Calculated properties

Crystal	Symmetry	Theory	Remark	ΔHf [eV atom⁻¹]
LiBaAgHfS4	P-42c	MS1	-	-1.46
CsPbF₃	R3c	DFT (LDA)	doubtful: it includes the strain energy of another functional's geometry	-2.64
C₃H₅AuClN	P2₁/m	DFT (LDA)	doubtful: it includes the strain energy of another functional's geometry	-0.13
Nb2MoAl7Co	Cm	r²SCAN+rVV10	-	-0.28
Mg2HgZnTe4	Cm	DFT (PBEsol)	-	-0.53
SrAg₂SiTe₄	I222	PET-MAD-S 1.6 (machine-learned potential)	-	-0.60
Mg₃Cd₂HgTe₆	Cm	DFT (PBEsol)	-	-0.55
Sr₂Cu₂ZnO₂Se₂	I4/mmm	DFT (LDA)	-	-1.70
HfNbSe₂Te₂	C2/m	rev-vdW-DF2	-	-0.84
ZrVSe4	P2/m	r²SCAN+rVV10	-	-1.16
BaCu2GeS4	I-42m	DFT (r2SCAN)	-	-0.92
PbSnSe2	Amm2	PET-MAD-S 1.6 (machine-learned potential)	doubtful: it includes the strain energy of another functional's geometry	-0.54